First-principles data

We ran HSE06 hybrid DFT on the (100) surface of ScTaO4 [Pmn21] (7.8 Å film) and found that its calculated bandgap is 6.09 eV.
When Nb2Te3Se3 [Pm] is calculated with rev-vdW-DF2, the density of states within about 0.4 eV of the Fermi energy is 0.484 states/eV per atom and the mixing enthalpy with respect to P21/m NbTe3 and P21/m NbSe3 is 11.62 meV per atom.
We ran r2SCAN meta-GGA on a Ge_Al center in Co3PtAl4 [P4/mmm] (substitution level 1/16) and found that its unit-cell parameter a is 3.955 Å, its cell length c is 6.195 Å, its average of the 13 shortest interatomic distances from the doping site is 2.628 Å and its change in average atomic volume is 0.278 %.
When a (10-11)-oriented Sc3Zr2N4 surface [R-3m] (5.5 Å thick film) is calculated with r2SCAN+SOC, the calculated bandgap is 0.00 eV.
When a V_N[0] center (site 5 of 8) in InAl7N8 [Pm] (32-atom supercell, referenced to the pure elements) is calculated with optB88-vdW (remark: doubtful: it includes the strain energy of another functional's geometry), the E_form is 5.93 eV.
When the (100) surface of AlBAs2 [P-4m2] (5.5 Å film) is calculated with HSE06 hybrid DFT (remark: doubtful), the work function Φ is 5.21 eV.
When a (100)-oriented Ni3Ge surface [I4/mmm] (9.0 Å thick film) is calculated with HISS (remark: doubtful: it includes the strain energy of another functional's geometry), the E_surf is 2.03 J/m².
We ran DFT (PBEsol) on a neutral Hf vacancy (site 1 of 2) in Hf3Ta2NbC6 [P-3m1] (36-atom cell, from the pure elements) and found that its E_form is 6.93 eV.
We ran DFT-LDA on a V_Au[0] center (next to 2 Mg, 6 Y and 1 Zn) in Mg2Y3Au3Zn [Cm] (27-atom supercell, referenced to the pure elements) (remark: doubtful: it includes the strain energy of another functional's geometry) and found that its E_form is 2.77 eV.
We ran PBEsol+D3(BJ) on a neutral Zn vacancy (site 1 of 4) in Zn2SSe [Pmc21] (32-atom cell, from the pure elements) (remark: doubtful: it includes the strain energy of another functional's geometry) and found that its E_form is 3.27 eV.
We ran r2SCAN meta-GGA on a (010)-oriented Sr3InAlSi2 surface [Imm2] (11.9 Å thick film) and found that its mean NN distance is 2.878 Å, its slab thickness between the outermost nuclei is 10.28 Å and its shortest interatomic distance is 2.483 Å.
We ran HSE06 hybrid DFT on Te substituting for As (site 3 of 3) in Ga2AlAs3 [Cc] (1 in 24) (remark: doubtful: it includes the strain energy of another functional's geometry) and found that its substitution energy is 1.40 eV.
When a (010)-oriented ScAlTa2O8 surface [Cmmm] (10.1 Å thick film) is calculated with SOGGA, the calculated direct band gap is 2.100 eV.
We ran HSE06 hybrid DFT on a (100)-oriented ScRhPtSn surface [I-4m2] (6.3 Å thick film) and found that its density of states within about 0.2 eV of the Fermi energy is 0.472 states/eV per atom.
We ran r2SCAN+SOC on CaTiSb2 [R-3m] and found that its density of states within about 0.4 eV of the Fermi energy is 0.418 states/eV per atom.
We ran DFT-LDA on a (311)-oriented face-centered cubic Ir surface (10.4 Å thick film) (remark: doubtful: it includes the strain energy of another functional's geometry) and found that its E_surf is 3.50 J/m².
When Mn4GaC2As [P-6m2] is calculated with DFT (PBEsol), the unit-cell parameter a is 2.920 Å, the cell length c is 11.58 Å, the mass density is 7.540 g/cm^3, the mean NN distance is 2.100 Å and the shortest interatomic distance is 1.941 Å.
When a (010)-oriented GeS2 surface [Fdd2] (20.7 Å thick film) is calculated with DFT (PBEsol), the E_surf is 0.26 J/m².
When a (101)-oriented Ti3Nb2Ru5 surface [P4/mmm] (12.0 Å thick film) is calculated with r2SCAN meta-GGA, the density of states within about 0.2 eV of the Fermi energy is 0.392 states/eV per atom.
When W4Te3S5 [Pm] is calculated with MS-PBEl (remark: doubtful: it includes the strain energy of another functional's geometry), the formation energy is -0.38 eV atom⁻¹.
When a slab cut parallel to the (110) plane of YAuAgIn (around 10 angstroms thick, outermost silver swapped out for palladium) is calculated with DFT (PBEsol), the work function Φ is 3.64 eV.
When NbW5Mo2 [I4/mmm] is calculated with r2SCAN+SOC, the density of states within about 0.4 eV of the Fermi energy is 0.406 states/eV per atom.
We ran DFT (PBEsol) on a (111)-oriented PdIn2 surface [Fm-3m] (7.3 Å thick film) and found that its E_surf is 0.85 J/m².
We ran MACE-MPA-0 (machine-learned potential) on a Nb_Ti center (next to 4 Al and 8 Ti) in Ti5Zn2Al [I4/mmm] (substitution level 1/20) and found that its substitution energy is -0.01 eV.
When Cl substituting for S (site 3 of 6) in TiSn3S6Te2 [P3m1] (1 in 24) is calculated with PET-OMAD-S (machine-learned potential) (remark: doubtful: it includes the strain energy of another functional's geometry), the substitution energy is -0.30 eV.
We ran DFT (PBEsol) on a (001)-oriented NbCoAl surface [Pnma] (10.9 Å thick film) and found that its density of states within about 0.2 eV of the Fermi energy is 0.771 states/eV per atom.
When a (110)-oriented Hf3Cr2N5 surface [I4/mmm] (8.8 Å thick film) is calculated with HSE06 hybrid DFT (remark: doubtful: this k-mesh is coarse for a metal), the work function Φ is 2.35 eV.
When a V_Se[0] center in BeZn3S2Se2 [Cmm2] (32-atom supercell, referenced to the pure elements) is calculated with DFT (PBEsol), the E_form is 3.19 eV.
When a Vac_V[0] center in VMo2 [Cmcm] (simulation box of 36 atoms) is calculated with r2SCAN meta-GGA, the avg. 1NN radial relaxation around the defect (+ outward, − inward) is -0.034 Å and the largest displacement of a host atom is 0.046 Å.
We ran vdW-DF-cx on a Pt_Rh center in a sheet of RhAlCl6 (substitution level 1/4) and found that its net μ_spin per cell is 1 Bohr magnetons and its maximum local spin moment is 0.486 Bohr magnetons.
When a H_i[0] center in Cu2Ni3Ge2 [R-3m] (simulation box of 28 atoms) is calculated with HSE06 hybrid DFT, the density of states within about 0.4 eV of the Fermi energy is 0.276 states/eV per atom.
We ran r2SCAN meta-GGA on an As_Se center in ZnGa2Se4 [P-42m] (substitution level 1/16) and found that its net μ_spin per cell is 1 Bohr magnetons and its maximum local spin moment is 0.406 Bohr magnetons.